Crystal  Method  Equivalent oxide thickness [nm]
three-coordinated fluorine with a neighboring yttrium atom in a 5 nm HfO<sub>2</sub> dielectric (1 nm SiO<sub>2</sub> underlayer, +0.2 V dipole)  PBEsol  2.13